Computed values

compound  space group  system  theory  result
copper (Cu)  Fm-3m  Mg impurity on the (111) surface, Mg dopant occupying a step-edge Cu lattice site, one dopant per 7.6 Å step length, non-reconstructed (332) vicinal slab, 11.7 Å terraces, close-packed B-step with a triangular microfacet  GGA-PBEsol  Δz above the unrelaxed step-edge atoms 0.18 Å; in-plane offset Δx from the unrelaxed step edge in the step-down direction 0.18 Å; shortest Mg-Cu interatomic distance 2.61 Å
tungsten (W)  Im-3m  In impurity on the (110) surface, In adatom at the step of unreconstructed vicinal (5 4 -1), 11.6 Å wide terraces, one In every 8.2 Å along the [1-11] step direction  GGA-PBEsol  Δz above the unrelaxed step-edge atoms 0.09 Å; in-plane offset Δx from the unrelaxed step edge in the step-down direction 2.59 Å; shortest In-W interatomic distance 2.85 Å
iridium (Ir)  Fm-3m  Al impurity on the (111) surface, Al adatom attached to the close-packed B-type step (triangular microfacet) of unreconstructed vicinal (332), terrace width 12.5 Å, one Al per 8.1 Å of step  GGA-PBEsol  Δz above the unrelaxed step-edge atoms -0.21 Å; in-plane offset Δx from the unrelaxed step edge in the step-down direction 2.14 Å; shortest Al-Ir interatomic distance 2.47 Å
rhodium (Rh)  Fm-3m  atomic C_ads on the (111) face, C adsorbed at the close-packed B step (triangular microfacet) of unreconstructed stepped (332) with 12.3 Å wide terraces, coordinated to 1 edge, 1 terrace and 2 step-base Rh, one adsorbate every 8.0 Å along the step  GGA-PBEsol  Δz above the unrelaxed step-edge atoms -0.99 Å; in-plane offset Δx from the unrelaxed step edge in the step-down direction 1.57 Å; shortest C-Rh interatomic distance 1.92 Å
molybdenum (Mo)  Im-3m  Sb impurity on the (110) surface, Sb adatom at the step of unreconstructed vicinal (5 4 -1), 11.5 Å wide terraces, one Sb every 8.1 Å along the [1-11] step direction  GGA-PBEsol  Δz above the unrelaxed step-edge atoms 0.02 Å; in-plane offset Δx from the unrelaxed step edge in the step-down direction 2.54 Å; shortest Sb-Mo interatomic distance 2.77 Å